compound  symmetry  system  functional  result
Ta3CN2  Amm2  -  PBEsol  density of states within about 0.2 eV of the Fermi energy 0.222 states/eV per atom
CoSn2  Fm-3m  (001)-plane biaxial strain: -0.5%  HSE06  frequency of the lowest Γ-point optical mode (negative values denote imaginary frequencies) 147.9 1/cm